PET-MAD-S 1.6 (machine-learned potential) predicts that In3AsSb2 (space group Imm2) has a B0 of 47 GPa.

SevenNet-l3i5+D3(BJ) (machine-learned potential) predicts that ScCu2AlO4 (space group C2/m) has a B0 of 156 GPa.

PET-OMAD-S (machine-learned potential) gives rhombohedral Sr₂Cd₄TlIn (space group R3̄m) a B0 of 36 GPa.

MACE-MPA-0 (machine-learned potential) predicts that CdHg5Te6 (space group C2) has a B0 of 21 GPa.